DFT results

| formula | symmetry | case | functional | remark | result |
|---|---|---|---|---|---|
| Ba3Al4 intermetallic | Immm | (010) slab, film thickness 12.7 Å | HISS | doubtful: it includes the strain energy of another functional's geometry | surface energy 0.69 J m⁻² |
| HfPt7 | C2/m | neutral N interstitial, 32-atom cell, Pt-rich | r²SCAN-L | doubtful: it includes the strain energy of another functional's geometry | formation energy E_f 2.86 eV |
| MgAg2Cu intermetallic | I-4m2 | (100) slab, film thickness 7.9 Å | v2-sregTM | - | average DOS within approximately ±0.2 eV of the Fermi level 0.319 states/eV per atom |
| ordered In0.5Ga0.5S0.5Te0.5 | P-3m1 | isolated sheet, 1-layer-thick film | r²SCAN+D3(BJ) | doubtful | ionization energy 5.23 eV |